indium(I) bromide [No. 63] / HSE / maximum phonon frequency at Γ (simulation cell) 91.01 cm^-1
strontium orthosilicate [No. 70] / r²SCAN / maximum phonon frequency at Γ (simulation cell) 902.3 cm^-1
SnAl$_{4}$As$_{2}$Se [No. 121] / HSE / maximum phonon frequency at Γ (simulation cell) 369.9 cm^-1
CaSr$_{3}$S$_{4}$ [No. 65] / r²SCAN / maximum phonon frequency at Γ (simulation cell) 263.8 cm^-1
ZnPd2Si2 [C2/m] / PET-OMat-S (machine-learned potential) / maximum phonon frequency at Γ (simulation cell) 392.6 cm^-1
VNb$_{5}$Hf$_{2}$S$_{12}$ [No. 1] / r²SCAN / maximum phonon frequency at Γ (simulation cell) 425.5 cm^-1 / formation energy referenced to the R$\bar{3}$ phases of HfNb$_{3}$S$_{6}$ and HfV$_{3}$S$_{6}$ 4.053 meV/atom
SnTiSr$_{2}$O$_{6}$ [No. 87] / MACE-MPA-0 (machine-learned potential) / maximum phonon frequency at Γ (simulation cell) 742.8 cm^-1
InAgTi [No. 216] / GGA-PBEsol / maximum phonon frequency at Γ (simulation cell) 223.3 cm^-1
Ba$_{2}$RaSe$_{3}$ [No. 164] / r²SCAN / maximum phonon frequency at Γ (simulation cell) 153.6 cm^-1
Rb$_{2}$FrH$_{3}$ [No. 164] / r²SCAN / maximum phonon frequency at Γ (simulation cell) 730.7 cm^-1
Pt$_{3}$WMo$_{2}$Nb$_{6}$ [No. 71] / PET-OMat-S (machine-learned potential) (remark: doubtful: the cells may differ in a second way, such as a distortion that only some of them made, so their differences needn't come from the stated change) / maximum phonon frequency at Γ (simulation cell) 207.8 cm^-1
silver trifluoride [No. 167] / DFT-LDA (remark: doubtful: it relaxed to a cell whose proportions differ from the given one's by over 8%) / maximum phonon frequency at Γ (simulation cell) 531.2 cm^-1
BaAg2SiSeS3 [Cm] / PET-OMat-S+D3(BJ) (machine-learned potential) / maximum phonon frequency at Γ (simulation cell) 510.5 cm^-1 / formation energy referenced to the I$\bar{4}$2m phases of BaAg$_{2}$SiSe$_{4}$ and BaAg$_{2}$SiS$_{4}$ 3.767 meV/atom
wurtzite gallium antimonide / r²SCAN / maximum phonon frequency at Γ (simulation cell) 223.6 cm^-1
Bi$_{2}$AgPO$_{6}$ [No. 10] / HSE / maximum phonon frequency at Γ (simulation cell) 611.6 cm^-1
NaLi3HfS4 [P-43m] / vdW-DF3-opt1 (remark: doubtful) / maximum phonon frequency at Γ (simulation cell) 447.2 cm^-1
Cu$_{2}$BeGeTe$_{3}$Se [No. 1] / r²SCAN / maximum phonon frequency at Γ (simulation cell) 450.4 cm^-1 / formation energy referenced to the I$\bar{4}$ phases of BeCu$_{2}$GeTe$_{4}$ and BeCu$_{2}$GeSe$_{4}$ 12.67 meV/atom
β-SrBr2 [Fm-3m] / GGA-PBEsol / maximum phonon frequency at Γ (simulation cell) 137.3 cm^-1
Mn$_{2}$As$_{3}$P$_{5}$ [No. 1] / GGA-PBEsol / maximum phonon frequency at Γ (simulation cell) 472.0 cm^-1 / formation energy referenced to the P$\bar{1}$ phases of MnP$_{4}$ and MnAs$_{4}$ 51.16 meV/atom
GaIn$_{2}$Ag$_{3}$O$_{6}$ [No. 12] / HSE / maximum phonon frequency at Γ (simulation cell) 636.3 cm^-1 / formation energy referenced to the R$\bar{3}$m phases of AgInO$_{2}$ and AgGaO$_{2}$ 13.93 meV/atom
NiCuGe$_{3}$O$_{8}$ [No. 8] / revPBE0 / maximum phonon frequency at Γ (simulation cell) 755.1 cm^-1 / maximum site-projected spin moment 1.750 μB / formation energy referenced to the C2/m phases of Ni$_{2}$Ge$_{3}$O$_{8}$ and Cu$_{2}$Ge$_{3}$O$_{8}$ 0.775 meV/atom
ZnCd$_{3}$S$_{4}$ [No. 215] / GGA-PBEsol / maximum phonon frequency at Γ (simulation cell) 298.1 cm^-1
RbKI$_{2}$BrCl [No. 1] / HSE / maximum phonon frequency at Γ (simulation cell) 195.4 cm^-1 / formation energy referenced to the Cm phases of Rb$_{2}$I$_{2}$BrCl and K$_{2}$I$_{2}$BrCl 2.870 meV/atom
In$_{2}$Ag$_{2}$TiZr [No. 115] / SG4 / maximum phonon frequency at Γ (simulation cell) 215.7 cm^-1 / formation energy referenced to the F$\bar{4}$3m phases of ZrAgIn and TiAgIn 9.250 meV/atom